Simulation summary

When GaAl$_{3}$AsP$_{2}$Bi (Cm) is calculated with r2SCAN+D3(BJ), the volume per atom is 23.3 Å3/atom.
We ran PBEsol on MgK$_{2}$GeSe$_{4}$ (I$\bar{4}$2m) and found that its calculated band gap is 1.84 eV.
We ran MACE-MPA-0 (machine-learned potential) on As on the Si site in GaMo$_{6}$Si (Pm$\bar{3}$) (substitution level 1/4) and found that its substitutional energy is 1.24 eV.
We ran PBEsol on Bi on the Te site in Cs$_{2}$TeOF$_{4}$ (Cmcm) (substitution level 1/4) and found that its net spin magnetisation per cell is 1 μB and its largest single-site spin moment (m$_{max}$) is 0.844 μB.